Simulation summary

Calculations on SnGaKSeS3 (P1, No. 1) with HSEsol yield a calculated E_g of 3.03 eV.

With HSE06+D3(BJ), we obtain for Bi2Te3-type In2Te3 (R-3m) (+2.4% uniaxial strain along [0001]) a calculated E_g of 0.00 eV. In experiments on unstrained In2Te3 (α, F-43m), the band gap is 1.12 eV (thermal gap, Hall effect).

Calculations on NbIrCo2 (P4/mmm) (+1.6% biaxial strain in the (110) plane) with HSEsol yield a calculated E_g of 0.00 eV.

With GAM, we obtain for InYSe3 (Pnma, No. 62) a calculated E_g of 1.07 eV.

With SCAN, we obtain for AgYF4 (P4/mmm, No. 123) a calculated E_g of 3.02 eV.

With HISS, we obtain for Al4MgSr (P6/mmm, No. 191) (under uniaxial strain of +2% in the [11-20] direction, other dimensions fixed) a calculated E_g of 0.00 eV.

With DFT-PBEsol, we obtain for Co2WGeSi2 (P4mm, No. 99) a calculated E_g of 0.00 eV.

Calculations on BeZnCd4Te6 (Cm) with HSE12s+SOC yield a calculated E_g of 1.74 eV.

Calculations on GaMn2B6 (R-3m, No. 166) with DFT-HSE06 yield a calculated E_g of 0.00 eV.

Calculations on Ag2Sr (C2/m, No. 12) with DFT-HSE06 yield a calculated E_g of 0.00 eV.

Calculations on CsCaTlF4 (I4mm) with DD-r2SCANH+SOC yield a calculated E_g of 7.39 eV.

Calculations on Na2BrCl (Cmmm) with DD-PBE0 yield a calculated E_g of 8.17 eV.